Simulation summary

Within PET-MAD-S 1.6 (machine-learned potential), Rb2NaIrBr6 (space group C2/m) is found to have a volume of 33 Å³ per atom. A neutral Sn-on-Au antisite in monoclinic AuSn3 (space group #5) (32-atom cell, Sn-rich) was studied in PET-OMat-S (machine-learned potential), where its defect formation energy equals 0.4 eV.